First-principles data

MgLaCoAl2 [P4/mmm] was studied in r²SCAN, where its electronic DOS in a window of about ±0.2 eV centered on the Fermi energy equals 0.284 states/eV per atom.
TiMoS₂Te₂ [P-6m2, No. 187] was studied in HSE06, where its electronic DOS in a window of about ±0.2 eV centered on the Fermi energy equals 0.423 states/eV per atom and its maximum atom-resolved spin moment equals 0.056 μB.
MgLaAg2Ga2 [P-3m1] was studied in HSE06, where its electronic DOS in a window of about ±0.2 eV centered on the Fermi energy equals 0.469 states/eV per atom, its Voigt–Reuss–Hill shear modulus equals 33.03 GPa, its Young's modulus (Voigt–Reuss–Hill average) equals 85.49 GPa, its elastic stiffness c11 equals 128.0 GPa, its elastic stiffness c12 equals 54.20 GPa and its elastic stiffness c13 equals 43.27 GPa.
NiSi2 [Fm-3m] was studied in GW (G₀W₀@PBEsol), where its electronic DOS in a window of about ±0.2 eV centered on the Fermi energy equals 0.290 states/eV per atom and its mean Fermi velocity ⟨v_F⟩ equals 5.047 10⁵ m/s.
Within SG4, La₂TaNb₃Ru₄ [C222, No. 21] is found to have an electronic DOS in a window of about ±0.2 eV centered on the Fermi energy of 0.784 states/eV per atom.
Ta₂Pd [P4/nmm, No. 129] (+1.5% shear, axes [001] and [100]) was studied in r²SCAN, where its electronic DOS in a window of about ±0.2 eV centered on the Fermi energy equals 0.783 states/eV per atom, its strain energy per atom equals 1.045 meV atom⁻¹ and its shear stress τ equals 1.341 GPa.
Ta₈Au [I4/mmm, No. 139] was studied in LDA, where its electronic DOS in a window of about ±0.2 eV centered on the Fermi energy equals 0.809 states/eV per atom.
Sc₃AsS₂ [Immm, No. 71] was studied in LDA, where its electronic DOS in a window of about ±0.2 eV centered on the Fermi energy equals 0.466 states/eV per atom.
Au₂HgGeTe₄ [I-42m, No. 121] was studied in mBEEF, where its electronic DOS in a window of about ±0.2 eV centered on the Fermi energy equals 0.140 states/eV per atom.
Sr2BaGa [P4mm] was studied in r2SCAN+SOC, where its electronic DOS in a window of about ±0.2 eV centered on the Fermi energy equals 0.752 states/eV per atom and its mean Fermi velocity ⟨v_F⟩ equals 3.273 10⁵ m/s.
Within PBEsol, Hf₂ScN [P6₃/mmc, No. 194] (fixed Hf₂InN cell) is found to have an electronic DOS in a window of about ±0.2 eV centered on the Fermi energy of 0.906 states/eV per atom.
MgPtNiAl [F-43m] was studied in PBEsol, where its electronic DOS in a window of about ±0.2 eV centered on the Fermi energy equals 0.492 states/eV per atom, its mean Fermi velocity ⟨v_F⟩ equals 6.576 10⁵ m/s, its orientationally averaged unscreened plasma frequency equals 7.050 eV and its directionally averaged resistivity–mean free path product equals 7.656 10⁻¹⁶ Ω m².
Within PBEsol, YAu₂Zn₃ [P6/mmm, No. 191] is found to have an electronic DOS in a window of about ±0.2 eV centered on the Fermi energy of 0.410 states/eV per atom, a Voigt–Reuss–Hill shear modulus of 48.66 GPa, a Young's modulus (Voigt–Reuss–Hill average) of 128.1 GPa, an elastic stiffness c11 of 177.8 GPa, an elastic stiffness c12 of 83.48 GPa and an elastic stiffness c13 of 77.14 GPa.
Within BEEF-vdW, LaCuSb [P-6m2, No. 187] is found to have an electronic DOS in a window of about ±0.2 eV centered on the Fermi energy of 0.869 states/eV per atom, a mean Fermi velocity ⟨v_F⟩ of 2.859 10⁵ m/s, an orientationally averaged unscreened plasma frequency of 3.085 eV, an unscreened plasma energy in the basal plane of 3.233 eV, a c-axis Drude plasma frequency of 2.766 eV and a directionally averaged resistivity–mean free path product of 17.78 10⁻¹⁶ Ω m².
Within HSE06, BaPdSn [P63/mmc] (on the lattice of BaCuSn) is found to have an electronic DOS in a window of about ±0.2 eV centered on the Fermi energy of 0.894 states/eV per atom.
BaRh₃Ga₂ [P6/mmm, No. 191] was studied in PBEsol, where its electronic DOS in a window of about ±0.2 eV centered on the Fermi energy equals 0.440 states/eV per atom, its Voigt–Reuss–Hill shear modulus equals 62.52 GPa, its Young's modulus (Voigt–Reuss–Hill average) equals 161.7 GPa, its elastic stiffness c11 equals 197.9 GPa, its elastic stiffness c12 equals 62.63 GPa and its elastic stiffness c13 equals 112.4 GPa.